{"formula": "Au5CuSn6", "sg": "P-3m1", "case": "(10-10) surface, 11.4 Å film", "xc": "optB88-vdW", "near-Fermi-level density of states (DOS, window half-width ≈ 0.2 eV) [states/eV per atom]": 0.514}
{"formula": "ordered Li2S0.5Se0.5", "sg": "No. 166", "xc": "PBE+D4", "hole effective mass (harmonic mean over directions) [m₀]": 0.625, "G_Hill [GPa]": 30.47, "E_Hill [GPa]": 72.21, "C11 [GPa]": 78.59, "C12 [GPa]": 18.35}